First-principles data

Cd5HgS5Te (P3m1) | DFT-HSE06 | mean electron effective mass: 0.13 electron masses
Pb2AlNbO6 (Fm-3m) | DFT-PBEsol | mean electron effective mass: 0.56 electron masses
Na2AlH5 (P4/mmm), +3.6% (110) biaxial strain | EV93 | mean electron effective mass: 0.48 electron masses
Mg4ZnSeTe4 (Cm), +0.75% (001) biaxial strain | DFT-r2SCAN | mean electron effective mass: 0.19 electron masses